- CaAuAs [P-62m]: PET-OMAD-S (machine-learned potential) lowest ω_opt(Γ) (< 0 if imaginary) 46.68 cm-1
- Au6PbBi [Pmm2]: PET-MAD-S 1.6 (machine-learned potential) (remark: doubtful: it relaxed to a cell whose proportions differ from the given one's by over 8%) lowest ω_opt(Γ) (< 0 if imaginary) 15.43 cm-1
- UPt4Ag [F-43m]: PET-OMat-S (machine-learned potential) lowest ω_opt(Γ) (< 0 if imaginary) 29.03 cm-1
- MnFeCo4Ga2 [P4/mmm]: GGA-PBEsol lowest ω_opt(Γ) (< 0 if imaginary) 114.0 cm-1